Formula & Space group & Case & Method & Remark & Result \\
\hline
solid Sr(thd)2(thf)4 & - & molecular crystal, sp. gr. C2/c, Z(primitive) = 2 & rev-vdW-DF2 & - & ρ$_{calc}$ 1.237 g/cc; cell edge length parallel to the unique axis 9.492 angstrom \\
gas-phase reaction HfCpCl3 + Si(OCH3)(OSiH3)3 → Hf(OSi(OSiH3)3)CpCl2 + CH3Cl & - & second reactant: a molecular model of a methoxy group; surface modeled: silica & transition-state theory with Eckart tunneling on r2SCAN-D4//ωB97X-D3(BJ) & not checked against measurements & log10 of the high-pressure-limit rate constant (cm³ molecule⁻¹ s⁻¹) at 100 °C -42.4; log10 of the high-pressure-limit rate constant (cm³ molecule⁻¹ s⁻¹) at 200 °C -37.2; log10 of the high-pressure-limit rate constant (cm³ molecule⁻¹ s⁻¹) at 300 °C -33.8; log10 of the high-pressure-limit rate constant (cm³ molecule⁻¹ s⁻¹) at 400 °C -31.3 \\
MoO2Cl2 adsorbed on fluorinated β-Ga2O3(010), with 2.9 terminal F and 8.7 bridging F per nm² & - & coverage 0.73 per nm², intact & rev-vdW-DF2//r2SCAN+rVV10 & not checked against measurements; the surface is metastable, as it has a lower form & binding energy to the surface (negative if bound) -1.29 eV \\
a 4-atom Mo cluster on Rh(111) & - & unreacted with the surface & PBEsol & the same calculation in r2SCAN+rVV10 missed its lab check; rests on an intact structure that is metastable against reacting with the surface & energy of the heaped or upright form less the flat-lying form 1.58 eV \\
amorphous InGaZnO4 & - & Zn atom (bonded to 4 O; 3.41 Å from the defect) at interstitial H (charge -1; as a hydroxyl; nearest metals Zn at 2.3 Å, Ga at 2.5 Å, Zn at 2.8 Å, Ga at 2.9 Å and Ga at 3.2 Å) & r²SCAN & such values missed their lab check; a learned potential made the glass; it may ionize in a larger cell; metals trap two of the electrons, and in HSE06 such forms are almost never as stable as charge +1; includes a lasting rearrangement of the glass & C_Q (e²qQ/h) of ⁶⁷Zn 31.7 MHz; electric-field-gradient (EFG) asymmetry η 0.78 \\
dissociation of gaseous HfOI$_2$⁺ into HfOI and I⁺ & - & - & ωB97M-V//ωB97X-D3(BJ) & not checked against measurements; includes a large, rough spin-orbit shift & ΔE$_{diss}$(0 K) 4.48 eV \\
elementary step CH$_3$OH* + O* → CH$_3$O* + OH* on Ru(10$\bar{1}$1) & - & - & r2SCAN+rVV10//rev-vdW-DF2 & not checked against measurements & ΔE$_r$ (each adsorbed species calculated separately) -0.47 eV \\
Y_Hf–V_O pair at the 180° (010) DW in polar o-phase Hf$_{0.5}$Zr$_{0.5}$O$_2$ (Pca2_1) & - & opposite sign of tetragonal distortion in the two domains, no polar-layer offset, local Pbca structure, cations layered along [001], defect of charge +1 at fractional coordinates (0, 0, 0) and (-0.25, -0.25, 0.25) of the paraelectric parent, 3-coordinated oxygen site, wall area 53 Å² per defect, oxygen crosses the cation plane as the wall moves & r2SCAN+rVV10 & not checked against measurements & barrier to domain-wall motion in the defect-free reference, same wall area 0.743 eV \\
amorphous In-Ga-Zn-O (In:Ga:Zn = 1:2:1) & - & O atom (bonded to 2 In and 2 Zn; 3.88 Å from the defect) at interstitial H (charge -1; as a hydroxyl; nearest metals Ga at 2.3 Å, In at 2.5 Å, Ga at 2.6 Å, In at 2.8 Å and Ga at 2.9 Å) & r²SCAN & such values missed their lab check; a learned potential made the glass; it may ionize in a larger cell; metals trap two of the electrons, and in HSE06 such forms are almost never as stable as charge +1; includes a lasting rearrangement of the glass & C_Q (e²qQ/h) of ¹⁷O 1.68 MHz; electric-field-gradient (EFG) asymmetry η 0.85 \\
a free-standing (001) film of 2 cation layers cut from polar orthorhombic (Pca21) HfO2 & - & polar axis c, with 1 × (F⁻ added on the positive face and O replaced by F on the negative face) per 26 Å² cell, faces named by its polarization as cut & r2SCAN+rVV10 & not checked against measurements; the film left that phase as it relaxed, and what it became depends on the search & effective coordination number CN_eff for cation plane 1, starting from the surface with positive polarization charge 4.8; effective coordination number CN_eff for cation plane 2, starting from the surface with positive polarization charge 5.9 \\
chlorine-covered Si(001) with a (2×1) reconstruction & - & reaction GeCl2(g) + Cl* → GeCl3* (insertion in a surface bond) at a surface Ge atom next to Si, periodic cell with a 2.36 nm² cross section & r2SCAN+rVV10 & - & ΔE$_{ZPE}$ for the forward barrier from the adsorbed state 0.00 eV; zero-point energy correction to the transition-state energy relative to the separated reactants 0.01 eV; vibrational zero-point contribution to the adsorption energy ΔE$_{ads}$ in the pre-reaction complex 0.01 eV; zero-point correction to the reaction energy (from the separated reactants to the product) 0.04 eV \\
reaction SiCl* + H* → HCl* + Si* on Co/Si-terminated CoSi(100) precovered with 16.2 Si per nm² & - & simulation cell of 1.17 nm² in the surface plane & harmonic transition-state theory on RPBE//rev-vdW-DF2 & the surface itself rearranges; the layer rearranges into a lower form than its reference; an adsorbed state may be short-lived; the barrier may be far too high, as the path may not begin at the reactant's lowest pose; the layer is metastable & log10(k$_f$/s⁻¹) at 200 °C, per site at unit coverages -11.4; log10(k$_f$/s⁻¹) at 300 °C, per site at unit coverages -7.1; log10(k$_f$/s⁻¹) at 400 °C, per site at unit coverages -4.0 \\
gas-phase dissociation YCl3(C2H4)⁺ (in loosely held pieces) → YCl2(C2H4) + Cl⁺ & - & - & ωB97M-V//ωB97X-D3(BJ) & not checked against measurements; DFT may falsely share the charge between the ion's pieces & ΔE$_{diss}$(0 K) 7.82 eV \\
InSb & F$\bar{4}$3m & antiphase domain boundary on (110), with in-plane displacement from the ideal configuration, biaxial strain ε$_∥$ = +2% & LDA on r2SCAN geometries & not checked against measurements & fault energy per unit area 180 mJ/m² \\
Al substituting for Si at the Σ9 (221)[1-10] symmetric tilt grain boundary in fluorite CoSi2 & - & solute concentration at the boundary of 1 atom/1.27 nm² & RPBE & not checked against measurements & Rice-Wang embrittlement energy per solute atom, signed negative for embrittlers and positive for cohesion enhancers, solute not redistributed after cleavage 0.35 eV \\
two-atom system of uncharged C and Sb in free space & - & b = 0 trajectory on the lowest electronic state found, as a function of relative translational energy & scalar-relativistic r2SCAN & not checked against measurements & r$_{min}$(E = 1 eV) 1.490 angstrom; r$_{min}$(E = 3 eV) 1.435 angstrom; r$_{min}$(E = 10 eV) 1.311 angstrom; r$_{min}$(E = 30 eV) 1.127 angstrom; r$_{min}$(E = 100 eV) 0.868 angstrom; r$_{min}$(E = 300 eV) 0.642 angstrom \\
bare Cu(111) substrate & - & ordered monolayer of the thiol C11H24S (R-SH → RS* + ½ H2, R = undecyl), molecular coverage 4.55 nm⁻², 1 per periodic cell & rev-vdW-DF2 & without the metal adatoms that real thiolates bind & total number of gauche linkages in the tails 0 per cell; average number of molecule–surface bonds 2 per molecule; average S–Cu bond length (molecule–surface) 2.29 angstrom \\
(321) twin in C11b-type WSi$_2$ & - & - & r²SCAN & not checked against measurements & γ$_{GB}$ 1.558 J m-2; V$_{xs}$/A 0.26 angstrom \\
indium gallium oxide (amorphous, 1 In per 1 Ga) & - & In atom (with a share of the trapped electrons; neighbours O at 2.12, 2.14 and 2.16 Å; H at 2.11 Å; nearest metal In at 2.83 Å; 2.11 Å from the defect) at an O vacancy holding one H (charge -1; as H on metal; the missing O was bonded to 2 In and 1 Ga; nearest metals Ga at 1.7 Å, In at 2.3 Å, In at 2.4 Å, Ga at 3.1 Å and In at 3.2 Å) & LAK ΔSCF on r2SCAN geometries & not checked against measurements; a learned potential made the glass; metals trap two of the electrons, and in HSE06 such forms are almost never as stable as charge +1; without the cell's charged background, about 0.2 eV higher per unit of positive charge & E$_B$(In 3d) − ⟨E$_B$(In 3d, defect-free film)⟩ -0.15 eV \\
Sc in place of Al paired with Sc in place of Al at the 180° domain wall on (10-10) in wurtzite AlN & - & the zigzag inversion boundary IDB*, charge 0, defect at (0.333, 0.667, 0) and (0.333, -0.333, 0) of the non-polar parent's cell, one defect per 93 Å² of wall, wall moving held flat & HSE06 on r2SCAN+rVV10 geometries & not checked against measurements & energy barrier for the domain wall to step through the defect in the easier direction 2.959 eV; E$_b$ (wall step through the defect, harder direction) 3.149 eV; highest overall energy barrier for domain-wall motion past the defect in the easier direction 3.178 eV; highest overall energy barrier for domain-wall motion past the defect in the harder direction 3.206 eV; barrier to domain-wall motion in the defect-free reference, same wall area 3.071 eV \\
clean cobalt (0001) surface & - & reaction Mo(C6H6)2 → C12H11Mo* + H* (by C-H scission), lateral cell area: 0.84 nm² & rev-vdW-DF2//r2SCAN+rVV10 & r2SCAN+rVV10 missed its lab check on barriers; a higher saddle may lie on the way; a structure isn't fully relaxed; crowded by its periodic images & ΔE$_{TS}$ (vs. separated reactants) -1.26 eV \\
an isolated pair of neutral Pd and Cd atoms & - & lowest electronic state found, spin-unrestricted & scalar-relativistic r2SCAN & - & S² expectation value at an internuclear distance of 1.4 Å 0.00; S² expectation value at an internuclear distance of 1.5 Å 0.00; S² expectation value at an internuclear distance of 1.6 Å 0.00; S² expectation value at an internuclear distance of 1.8 Å 0.00; S² expectation value at an internuclear distance of 2 Å 0.00; S² expectation value at an internuclear distance of 2.2 Å 0.00 \\
glassy In$_2$O$_3$ & - & O atom (bonded to 3 In; 3.74 Å from the defect) at an O vacancy holding one H (charge +1; as H on metal; the missing O was bonded to 3 In; nearest metals In at 1.9 Å, In at 2.3 Å, In at 2.4 Å, In at 3.4 Å and In at 4.0 Å) & r²SCAN & not checked against measurements; a learned potential made the glass; without the cell's charged background, about 0.2 eV higher per unit of positive charge; with the core hole its sign may differ & initial-state O 1s core-level shift (CLS) from the mean O binding energy in the defect-free film -0.41 eV; initial-state ΔBE(O 1s) vs. the same atom without the defect -0.01 eV \\
reaction AlCpCl* → Al(Cp)* + Cl* on Al-terminated RuAl(100) & - & - & harmonic transition-state theory on r2SCAN+rVV10//rev-vdW-DF2 & the same calculation in rev-vdW-DF2 missed its lab check on barriers & base-10 logarithm of the forward reaction rate constant in s⁻¹ at 200 °C 8.6; base-10 logarithm of the forward reaction rate constant in s⁻¹ at 300 °C 9.7; base-10 logarithm of the forward reaction rate constant in s⁻¹ at 400 °C 10.2 \\
monolayer NbOI$_2$ in the NbOI$_2$-type structure & - & ε$_{xx}$ = ε$_{yy}$ = +2%, geometry optimized from a polar structure & r2SCAN+rVV10 & not checked against measurements & valence band maximum relative to the vacuum above (at X) -5.515 eV; vacuum-aligned CBM at Y (top-side vacuum reference) -4.262 eV \\
gas-phase reaction W(NEt2)5 → W(NEt2)4 + NEt2 & - & - & PBE0-D3(BJ) & - & interatomic distance from tungsten to the nitrogen atom of the leaving ligand in the reactant 2.035 angstrom; total Wiberg-Mayer bond order to the leaving ligand 0.87; relaxed force constant of the bond that breaks 265 N/m; Bader charge of the leaving ligand in the reactant -0.51 e; electronic bond dissociation energy without fragment relaxation 370 kJ/mol \\
gas-phase reaction SiH3Br → SiHBr + H2 & - & - & rev-vdW-DF2//PBE0-D3(BJ) & the same calculation in ωB97M-V missed its lab check on main-group barriers & single-step activation enthalpy at 298 K 224.8 kJ/mol \\
single Ru impurity in organosilicate low-k glass (SiCOH) with one methyl group for each three Si & - & net charge 0, mean of the cells & PBEsol on r2SCAN geometries & not checked against measurements; the glass is a bond-switching model; a saddle is unconfirmed; a lower path may be missing & migration barrier over 10 Å from the lowest-energy site 2.06 eV \\
α-quartz SiO$_2$ & P3$_2$21 & complex of nitrogen at the oxygen position and a copper interstitial defect (N$_\text{O}$–Cu$_\text{i}$), charge +1, spin 1/2, about C1 symmetry, nucleus: Cu with 1 N at 1.82 Å and 3 O at 1.93 to 2.31 Å, part of the defect and with the most spin & r2SCAN on HSE06 geometries & not checked against measurements & C$_Q$(⁶³Cu) -54.7 MHz \\
SiO$_2$/Si$_3$N$_4$ & - & N atom (bonded to 1 H at 1.01 Å and 2 Si at 1.71 Å; 0.4 Å into the amorphous Si3N4 from the interface) in a stack & HSE06 & one small model of the interface & ground-state intrinsic atomic orbital (IAO) charge on the nitrogen atom -1.03 e \\
intrinsic stacking fault (ISF) on the (111) plane of random zincblende CdTe$_{0.5}$Se$_{0.5}$ & - & no segregation & PBEsol on r2SCAN geometries & the same calculation in r2SCAN missed its lab check & fault energy 7.0 mJ/m² \\
N-terminated rock-salt TiN(111), 7 atomic planes thick, sandwiched between CsCl-type RhAl(110) & - & bottom/middle/top, surface cell ratio 6:10:6, ε$_{max}$ = 1.7%, in-plane rotation of close-packed rows between adjacent crystals 19° (lower interface), 19° (upper interface) & RPBE & the same calculation in r2SCAN missed its lab check; an idealized interface & interfacial work of adhesion, TiN to upper RhAl 1.41 J m-2 \\